Computed values

Crystal; Symmetry; Functional; Remark; Net magnetic moment [μB/atom]
RbICl; R-3, No. 148; DFT-PBE; -; 0.00
BaSmCuSe3; Cmcm; DFT-PBE; 4f moments left out; 0.00
Ta4Pt5Sn5; I-4, No. 82; DFT-PBE; -; 0.00
(C6O2Cl4)(Cl2); C2/c; r2SCAN+D4; -; 0.00
Cs6RbS3; R-3, No. 148; DFT-PBE; -; 0.00
Mn2FeGaC; P4/mmm, No. 123; DFT-PBE; -; 0.70
Li5Fe2Si2O9; C2/m, No. 12; r2SCAN+U; -; 0.00
Li3Mo3O8; R3m, No. 160; DFT-r2SCAN; -; 0.00